Formula	Space group	Theory	Remark	ΔE relative to C2221 [meV per atom]
alpha-cristobalite SiO2	P41212	PW91	doubtful: it includes the strain energy of another functional's geometry	-6.09
α-strontium manganite	P63/mmc, hexagonal	LAK	not the ground state; doubtful: it includes the strain energy of another functional's geometry	2.38
rhombohedral barium titanium oxide	R3m, rhombohedral	GGA-PBEsol	doubtful: it includes the strain energy of another functional's geometry	-7.74
α-cristobalite GeO2	P41212	LDA	doubtful: it includes the strain energy of another functional's geometry	-33.49
Y3TaO7	Cmme	MACE-MPA-0 (machine-learned potential)	-	258.5